{"formula": "BeSe", "sg": "P4/nmm, No. 129", "case": "Sb at the Se position (SbSe), 1 in 16", "xc": "r2SCAN+D4", "total spin magnetic moment of the cell [μ_B]": 1, "maximum site-projected spin moment [μ_B]": 0.212}
{"formula": "Sc10As3Se3", "sg": "P-62m, No. 189", "case": "neutral antisite As on the Sc sublattice (AsSc) (5-fold site), 32-atom cell", "xc": "DFT (LDA)", "electronic DOS in a window of about ±0.4 eV centered on the Fermi energy [states/eV per atom]": 0.771}
{"formula": "(0001)-oriented hcp Ca surface", "case": "9.6 Å film", "xc": "OFR2", "work function Φ [eV]": 3.08, "experiment": "Ca (Fm-3m): work function 2.76 eV (thermionic)"}
{"formula": "In2Au3Sb", "sg": "C2/m, No. 12", "case": "neutral interstitial H atom (H_i), 36-atom cell", "xc": "v2-sregTM", "remark": "doubtful", "electronic DOS in a window of about ±0.4 eV centered on the Fermi energy [states/eV per atom]": 0.372}
{"formula": "B8As3P5", "sg": "Cm, No. 8", "xc": "r2SCAN+D4", "remark": "doubtful: it includes the strain energy of another functional's geometry", "mixing energy relative to BP and BAs in the P63mc structure [meV per atom]": 9.643}
{"formula": "GeSi4C4Sn", "sg": "Cm, No. 8", "case": "neutral vacancy on the C sublattice (VC) (4-fold site), 30-atom cell", "xc": "r2SCAN+D3(BJ)", "electronic DOS in a window of about ±0.4 eV centered on the Fermi energy [states/eV per atom]": 0.133}
{"formula": "(010)-oriented Zn5Co6Hf surface", "sg": "Cmmm, No. 65", "case": "12.2 Å film", "xc": "DFT-r2SCAN", "remark": "doubtful: it includes the strain energy of another functional's geometry", "surface formation energy [J/m^2]": 2.04}
{"formula": "Sr2Pd3CuZn4", "sg": "P-4m2", "case": "Al substituting for Zn (site 1 of 3), 25% Al", "xc": "AM05", "electronic DOS in a window of about ±0.4 eV centered on the Fermi energy [states/eV per atom]": 0.422}
{"formula": "Cu4P3Se4", "sg": "P-1, No. 2", "xc": "DD-r2SCANH", "theoretical largest gap near EF [eV]": 1.690, "theoretical E_LUMO − E_HOMO [eV]": 1.690}
{"formula": "CoNi2", "case": "(001) film, about 10 Å thick, with Ru for the outermost Ni", "xc": "DFT-r2SCAN", "magnetic moment per atom [μ_B/atom]": 1.31}
{"formula": "AuPdZr4", "sg": "P4/mmm, No. 123", "xc": "r2SCAN+D3(BJ)-ATM", "electronic DOS in a window of about ±0.2 eV centered on the Fermi energy [states/eV per atom]": 0.533}
{"formula": "(111)-oriented UCs2Br6 surface", "sg": "Fm-3m, No. 225", "case": "19.1 Å film", "xc": "DFT-r2SCAN", "remark": "doubtful", "work function Φ [eV]": 4.44}
{"formula": "(101)-oriented In3La5 surface", "sg": "I4/mcm, No. 140", "case": "13.8 Å film", "xc": "HISS", "work function Φ [eV]": 3.23}
{"formula": "AlGaTeS", "sg": "P3m1, No. 156", "case": "Sb at the Te position (SbTe), 1 in 9", "xc": "rVV10", "remark": "doubtful: the moment doesn't fit the electron count, so bands are partly filled on this k-mesh", "total spin magnetic moment of the cell [μ_B]": 0.555, "maximum site-projected spin moment [μ_B]": 0.079}
{"formula": "(110)-oriented NiSc surface", "sg": "Pm-3m, No. 221", "case": "17.7 Å film", "xc": "DFT-HSE06", "electronic DOS in a window of about ±0.2 eV centered on the Fermi energy [states/eV per atom]": 0.539}
{"formula": "Ga6InAs7", "sg": "Imm2, No. 44", "case": "Si at the As position (SiAs) (site 4 of 4), 1 in 14", "xc": "DFT-PBEsol", "theoretical E_LUMO − E_HOMO [eV]": 0.000}
{"formula": "Cu3Au-type Pt3Mn", "case": "Si at the Pt position (SiPt), 1 in 24", "xc": "DFT-r2SCAN", "remark": "doubtful: it includes the strain energy of another functional's geometry", "substitution energy E_sub [eV]": -0.93}
{"formula": "HfZrIrNi", "sg": "F-43m", "xc": "DFT-HSE06", "electronic DOS in a window of about ±0.4 eV centered on the Fermi energy [states/eV per atom]": 0.623}
{"formula": "NiPd3Zr3As4", "sg": "Pm, No. 6", "xc": "PBEsol+DMFT", "largest long-lived d-shell local moment in the paramagnetic state [μ_B]": 0.014, "largest instantaneous d-shell magnetic moment [μ_B]": 0.990}
{"formula": "(11-20)-oriented BiLi2RbCl6 surface", "sg": "R-3, No. 148", "case": "9.9 Å film", "xc": "HISS", "remark": "doubtful: the cell's symmetry or starting geometry may have kept it from a lower structure", "ionization potential [eV]": 8.19}
{"formula": "AlInBP3", "sg": "Pmn2_1, No. 31", "case": "Si at the In position (SiIn), 1 in 4", "xc": "DFT-r2SCAN", "theoretical largest gap near EF [eV]": 0.270, "theoretical E_LUMO − E_HOMO [eV]": 0.000}
{"formula": "CrSr2O3", "sg": "Immm, No. 71", "xc": "DFT-HSE06", "magnetic moment per atom [μ_B/atom]": 0.67}
{"formula": "Zn2Co3Ge2", "case": "thin (0001)-oriented layer, about 13 Å thick (on the ordered crystal's own axes), with Ag for the outermost Zn", "xc": "DFT-HSE06", "electronic DOS in a window of about ±0.2 eV centered on the Fermi energy [states/eV per atom]": 0.428}
{"formula": "Ruddlesden–Popper Ti2Sr3O7", "sg": "I4/mmm, No. 139", "xc": "OFR2", "theoretical largest gap near EF [eV]": 2.029, "theoretical E_LUMO − E_HOMO [eV]": 2.029, "experiment": "band gap 3.2 eV (layered perovskite)"}